{"compound": "TiAl", "space_group": "Amm2, orthorhombic", "method": "DFT (PBEsol)", "remark": "doubtful: it includes the strain energy of another functional's geometry", "mixing energy relative to Ti and Al in the P63/mmc structure [meV atom⁻¹]": -286.2}